[r2SCANh] Zn16Sn15TeO48 [R3]: calculated energy gap = 1.67 eV
[HSE06] tetragonal NaZn2AlTe4 (sodium zinc aluminum telluride) [I-4]: calculated energy gap = 2.01 eV